formula & method & remark & shortest adatom–Co bond length at the global-minimum site [Å] & vertical distance above the outermost atom of the clean surface, at the minimum-energy site [Å] & QTAIM (Bader) charge at the minimum-energy site [e] & abs(ms) of the adatom from Hirshfeld partitioning, lowest-energy adsorption site [μB] \\
\hline
adsorbed Mo monomer on I-modified Co(0001) (¼ ML I) & RPBE & the adatom is metastable, as it's lower once it enters or rearranges the surface; functionals disagree on its spin; the added element's arrangement is assumed & 2.22 & -0.52 & 0.69 & 0.75 \\